compound; space group; theory; computed least direct gap [eV]
SrMn2O4; Pmmn; HSE06; 3.57